DFT results

Formula & Symmetry & Theory & Result \\
\hline
orthorhombic Ba₂YInTe₅ & Cmc2₁ & r²SCAN+rVV10 & ΔE_f -1.6 eV atom⁻¹ \\
monoclinic LaIrO₄ & P2₁/c & r2SCAN & average volume per atom 13 Å³/atom \\